First-principles data

## the reaction HCHO* → CH2* + O* on Ru(10-15)
rev-vdW-DF2 results
r(C···O) of the scissile bond in the transition structure: 1.94 angstrom
magnitude of the TS imaginary frequency with the slab atoms held fixed: 471 cm-1
net adsorbate charge at the transition state from Bader analysis: -0.91 e
ZPE correction to E_a,fwd: -0.08 eV

## the reaction HCHO* → CH2* + O* on Rh(211)
rev-vdW-DF2 results
r(C···O) of the scissile bond in the transition structure: 1.97 angstrom
magnitude of the TS imaginary frequency with the slab atoms held fixed: 480 cm-1
net adsorbate charge at the transition state from Bader analysis: -0.72 e
ZPE correction to E_a,fwd: -0.06 eV

## dissociation of adsorbed CH3C(O)O into adsorbed CH3CO and O on Ir(211)
rev-vdW-DF2 results
r(C···O) of the scissile bond in the transition structure: 1.83 angstrom
magnitude of the TS imaginary frequency with the slab atoms held fixed: 321 cm-1
net adsorbate charge at the transition state from Bader analysis: -0.83 e
ZPE correction to E_a,fwd: -0.07 eV

## O atom transfer from adsorbed HCHO to the Si-terminated C54-TiSi2(111) surface, leaving CH2*
rev-vdW-DF2 results
r(C···O) of the scissile bond in the transition structure: 2.01 angstrom
magnitude of the TS imaginary frequency with the slab atoms held fixed: 426 cm-1
net adsorbate charge at the transition state from Bader analysis: -1.80 e
ZPE correction to E_a,fwd: -0.07 eV

## dissociation of adsorbed CH3O into adsorbed CH3 and O on Mo(321)
rev-vdW-DF2 results
r(C···O) of the scissile bond in the transition structure: 1.98 angstrom
magnitude of the TS imaginary frequency with the slab atoms held fixed: 578 cm-1
net adsorbate charge at the transition state from Bader analysis: -0.82 e
ZPE correction to E_a,fwd: -0.13 eV